First-principles data

| Formula | Symmetry | System | Functional | Remark | Principal ¹⁴N hyperfine value (smallest in size) [MHz] | Principal ¹⁴N hyperfine value (middle in size) [MHz] | Principal ¹⁴N hyperfine value (largest in size) [MHz] | Core-polarization part of the isotropic ¹⁴N hyperfine coupling [MHz] |
|---|---|---|---|---|---|---|---|---|
| Si2N2O | Cmc21 | F on O's site next to a vacancy of Si, charge -2, spin 1/2, about C1 symmetry, nucleus: N with 2 Si at 1.68 Å, with the most spin | HSE | - | 15.1 | 16.4 | 126 | -35.9 |
| β-Si3N4 | P63/m | interstitial N, charge -2, spin 1/2, about C1 symmetry, nucleus: N with 3 Si at 1.76 to 1.83 Å, part of the defect and with the most spin | HSE | this charge is never the stable one | -11.0 | -11.7 | 76.8 | -29.9 |